Computed values

| crystal | case | theory | remark | result |
|---|---|---|---|---|
| otherwise H-passivated Si(001)-(2×1) surface | band of the Ge-B stretch of BH2 bonded to Ge and Si (mixed with the Si-B stretch of BH2 bonded to Ge and Si; motion of the slab's own bonds; one mode per cell) at the reacting site after the step B2H6(g) → BH3* + BH3(g) (at the two atoms of one dimer (bare Si and bare Ge)), simulation cell of 2.4 nm² | rev-vdW-DF2 | not checked against measurements; the product may have lower forms | infrared intensity (per cell, field normal to the surface) 0.4 km/mol |
| α-cristobalite SiO2(101) with 4.9 single silanols per nm² | band of the antisymmetric Si-O stretch of O bonded to two Si (one mode per cell) at the reacting site after the step O-H* + SiMe2(NMe2)2 → O-SiMe2(NMe2)* + HNMe2, 1.6 nm² cell | PBEsol | not checked against measurements; the product may have lower forms; rough, from few k-points | infrared intensity (per cell, summed over both in-plane directions) 130 km/mol |
| clean β-Si3N4(0001) slab | band of the C-H stretch of CH3 bonded to N (the highest in wavenumber of 3 such; one mode per cell) at the reacting site after the step Hf(NEtMe)4 → Hf(NEtMe)3* + NEtMe*, simulation cell of 1.5 nm² | PBEsol | not checked against measurements; the product may have lower forms; rough, from few k-points | infrared intensity (per cell, summed over both in-plane directions) 73 km/mol |